With scalar-relativistic LDA, we obtain for a two-atom system of uncharged Ni and W in free space (lowest state found, referenced to the free atoms) (remark: not checked against measurements) a V(r = 0.35 Å) of 7373.7 eV, a V(r = 0.4 Å) of 4961.3 eV, a V(r = 0.45 Å) of 3453.4 eV, a V(r = 0.5 Å) of 2470.9 eV, a V(r = 0.6 Å) of 1318.8 eV and a V(r = 0.7 Å) of 710.3 eV.

With HSE06-D3(BJ)//r2SCAN+rVV10 with a ωB97M-V cluster correction, we obtain for the etch step (*Si)2(*SiCl)Si• + SF6(g) → (*Si)2(*SiCl)SiF + SF5(g) (the dangling bond taking F from SF6) on Cl-Si(100) surface (2×1, 1 Cl on each dimer atom) (simulation cell of 1.18 nm²) (remark: not checked against measurements) an initial-state adsorption energy E$_{ad}$ (negative for binding) of -0.21 eV, a net energy change from isolated reactants to isolated products of -1.34 eV, a reaction energy from separated reactants to adsorbed products of -1.61 eV and a desorption energy of the gas-phase product of 0.27 eV.

Calculations on C randomly substituted for N in Ta$_2$N (P-3m1, No. 164) (18% of N sites, equivalent to 6.1 per 100 total lattice sites) with DFT-PBEsol yield a minimum C–C nearest-neighbor distance of 3.08 angstrom, a smallest separation between any carbon atom and its nearest nitrogen neighbour of 3.07 angstrom, a smallest separation between any carbon atom and its nearest tantalum neighbour of 2.16 angstrom, a minimum N–N nearest-neighbor distance of 3.07 angstrom, a smallest separation between any nitrogen atom and its nearest tantalum neighbour of 2.15 angstrom and a minimum Ta–Ta nearest-neighbor distance of 2.95 angstrom.

Calculations on an unsupported 6-cation-layer (001) slab cleaved from ferroelectric o-HfO$_2$ (Pca21) (1×2 slab, polar c axis, OH⁻ and H⁺ adsorbed on the positive and negative faces respectively, 3 of each per 52 Å² cell) with r2SCAN+rVV10 (remark: the same calculation in HSE06 missed its lab check; sensitive to the arrangement of H; the k-mesh can miss a band edge) yield an IE from the bulk valence band edge (P⁺ face) of 7.45 eV and an IP (bulk VBM, P⁻ surface) of 6.72 eV.

Calculations on gaseous Rh(PMe3)⁻ (anion of: (trimethylphosphine)rhodium) with ωB97M-V//ωB97X-D3(BJ) (remark: more diffuse functions might bind the anion more; the ion is at best metastable) yield a spin multiplicity of the ground state of 1.

Calculations on the reaction O-H* + Ru(acac)3 → O-Ru(acac)2* + Hacac (Ru(acac)3 = tris(acetylacetonato)ruthenium) at a full inhibitor layer of bis(dimethylamino)dimethylsilane (bound by SiMe2(NMe2)2 + H* → SiC4H12N* + C2H7N; 2.1 per nm²), less one molecule per cell, on a-SiO$_2$ slab with 4.1 surface OH per nm² (A = 1.45 nm², P = 10 Pa) with transition-state theory on r2SCAN+rVV10 (remark: not checked against measurements; one patch of a glass that a learned potential made; the reference layer relaxed to a lower form; the slab has a lower form; with estimated vibrations) yield a log₁₀ of the net reaction rate per surface site (s⁻¹) at 150 °C, side reactions ignored of -8.6, a log₁₀ of the net reaction rate per surface site (s⁻¹) at 250 °C, side reactions ignored of -7.2 and a log₁₀ of the net reaction rate per surface site (s⁻¹) at 350 °C, side reactions ignored of -6.5.

Calculations on O adatom on Mo(110) precovered with 7.1 C atoms per nm² (in-plane cell area 1.12 nm²) with RPBE//rev-vdW-DF2 (remark: the same calculation in rev-vdW-DF2 missed its lab check on clean surfaces; the surface itself rearranges; the layer rearranges into a lower form than its reference; the layer has a lower arrangement that the search missed; the search may have missed a lower arrangement of the layer; may include a further rebuilding of the surface) yield a reaction energy of formation from gaseous H$_2$O and gaseous H$_2$ of -1.50 eV and an E$_{ads}$ − E$_{ads}$(clean surface), positive if weaker of -0.10 eV.

With DFT-r2SCAN, we obtain for a Ga atom (bonded to 4 O at 1.82 to 1.88 Å) (the higher in coupling of 2 such) in a-InGaZnO$_4$ at a low density of 5.24 g/cm³ (melt-quench model no. 7, without defects) (remark: such values missed their lab check; a learned potential made the glass) a C_Q(⁷¹Ga) of 16.2 MHz and an asymmetry parameter of the nuclear quadrupole interaction of 0.66.

Calculations on the band of the rock of NH2 bonded to Si (one mode per cell) at the reacting site before the step N-MoCl4* + NH3 → N-MoCl3(NH2)* + HCl (earlier: MoCl5 binds at N-H and loses Cl as HCl; one surface proton had also moved) on β-Si$_3$N$_4$(0001) covered with NH$_2$ (6.0 nm⁻²) and NH (6.0 nm⁻²) (in-plane cell area of 1.5 nm²) with r2SCAN+rVV10 (remark: not checked against measurements; less sure, as it couples to atoms that were held) yield an I$_{IR}$ per cell (E ⊥ surface) of 1.0 km/mol.

With rev-vdW-DF2 with spin-orbit coupling, we obtain for monolayer GaSe-type GaTe on a polar monolayer of α-In2Se3 (1×1 on 1×1 cells, the polar layer strained to fit, as the polar layer's dipole switches from away from GaSe-type GaTe to toward it) (remark: not checked against measurements) a change in the mean electrostatic potential at GaSe-type GaTe's atoms relative to the polar layer's of 0.844 V.

With a collision-limit estimate on ωB97M(2)//PBE0-D3(BJ), we obtain for the gas-phase reaction Sc(dmae)3 → Sc(dmae)2 + dmae (dmae: 2-dimethylaminoethoxo) (remark: not checked against measurements; the functionals disagree widely) a log10 of the upper limit to the high-pressure-limit rate constant (s⁻¹) at 200 °C of -37.3, a log10 of the upper limit to the high-pressure-limit rate constant (s⁻¹) at 300 °C of -27.0 and a log10 of the upper limit to the high-pressure-limit rate constant (s⁻¹) at 400 °C of -19.8.

Calculations on the conversion of [Ni(H$_2$O)$_6$]²⁺ to [Ni(C$_2$H$_8$N$_2$)(H$_2$O)$_4$]²⁺ in water with uptake of one C$_2$H$_8$N$_2$ and loss of 2 H$_2$O (ligand, in any protonation state: ethylenediamine) with r2SCAN-D4/SMD//B3LYP-D4 with 12 explicit outer waters (remark: the same calculation in ωB97M-V/SMD missed its lab check; the method's mean absolute error on like measurements is 1.9 log units; a structure keeps a stray imaginary mode) yield a common logarithm of the equilibrium binding constant at 25 °C of 11.8.

Calculations on GaN (wurtzite), Sc content 50% of cation sites ((0001)-oriented film at +3% biaxial strain, single Ga$_{24}$Sc$_{24}$N$_{48}$ special quasirandom structure, monodomain) with DFT-r2SCAN (remark: the same calculation in r2SCAN+rVV10 missed its lab check) yield a d$_{33}$,f along the film normal of 32.93 pm/V.

With detailed balance with unit sticking on RPBE//rev-vdW-DF2, we obtain for atomic Cl adsorbed on Mo/N-terminated β-Mo2N(001) (remark: the same calculation in rev-vdW-DF2 missed its lab check on binding energies) a desorption rate constant at 200 °C, log10(k/s⁻¹) of -24.4, a desorption rate constant at 300 °C, log10(k/s⁻¹) of -17.7 and a desorption rate constant at 400 °C, log10(k/s⁻¹) of -12.9.

Calculations on $\mathrm{O_{N}}$ in cubic BN (energetically preferred configuration in each charge state) with DFT-HSE06 (remark: not checked against measurements) yield a shift of the defect formation energy on -1.5% hydrostatic volume change, q = +1, Fermi level pinned at the valence band maximum of 17 meV, a shift of the defect formation energy on +1.5% hydrostatic volume change, q = +1, Fermi level pinned at the valence band maximum of -17 meV, a strain-induced change in formation energy of the defect in charge state +1 with the Fermi level at the valence band maximum, most favourable orientation, (001) biaxial strain of -2% of 133 meV, a strain-induced change in formation energy of the defect in charge state +1 with the Fermi level at the valence band maximum, most favourable orientation, (001) biaxial strain of +2% of 140 meV, a change in defect formation energy at -1% strain under uniaxial stress along [110] for charge state +1, most favorable orientation, Fermi level at the VBM of 60 meV and a change in defect formation energy at +1% strain under uniaxial stress along [110] for charge state +1, most favorable orientation, Fermi level at the VBM of 36 meV.

With HISS, we obtain for V_O near the a-Al$_2$O$_3$/bixbyite-In$_2$O$_3$(001) interface (1.9 Å deep in the a-Al$_2$O$_3$ layer measured from interface 2, bonded to 3 Al) (remark: one site in one model; one charge is only metastable; a lower structure may be missing; the same calculation in HSE06 missed its lab check) an E$_V$-referenced ε(+2/+1) of bixbyite In$_2$O$_3$ of 5.84 eV and an E$_V$-referenced ε(+2/0) of bixbyite In$_2$O$_3$ of 5.22 eV.